Computed values

[PET-OMat-S (machine-learned potential)] Hf2W3N5 (P-6m2): bulk modulus K = 306 GPa
[MACE-MPA-0 (machine-learned potential)] ordered Sc0.5Al0.5BN2 (P1), P1 site ordering, fraction of unlike pairs = 67%: bulk modulus K = 129 GPa
[MACE-MPA-0 (machine-learned potential)] TiSiO4 (P-421m): bulk modulus K = 249 GPa
[PET-MAD-S 1.6+D3(BJ) (machine-learned potential)] ordered CdSe0.5Te0.5 (P-4m2): bulk modulus K = 44 GPa
[MACE-MPA-0 (machine-learned potential)] Fe3GaN (Pm-3m): bulk modulus K = 175 GPa
[PET-OMat-S+D3(BJ) (machine-learned potential)] Mg2PI (R3m): bulk modulus K = 28 GPa
[PBEsol] B2 ScAg: bulk modulus K = 92 GPa
[PET-OMAD-S (machine-learned potential)] ordered Ta0.5Nb0.5N (Pc): bulk modulus K = 306 GPa
[rigid-ion Morse (force field)] Ba2SrTi3O9 (Cm) (remark: doubtful): bulk modulus K = 164 GPa
[PBEsol] ordered Ba0.5Sr0.5TiO3 (P4/mmm): bulk modulus K = 182 GPa
[LDA] rock-salt lanthanum monoselenide: bulk modulus K = 84 GPa [observed: bulk modulus 74 GPa]
[rev-vdW-DF2] RbPb2AsBr2 (P-6m2): bulk modulus K = 28 GPa
[SevenNet-0 (machine-learned potential)] ordered NaBa1.5Sr1.5 (R3m): bulk modulus K = 19 GPa
[PBE+D3(BJ)] AsSbCl3I3 (P3): bulk modulus K = 7 GPa
[PBEsol] ordered In0.75Ga0.25Sb0.5As0.5 (P-4m2): bulk modulus K = 50 GPa
[r2SCAN] Y3InN4 (R-3m): bulk modulus K = 172 GPa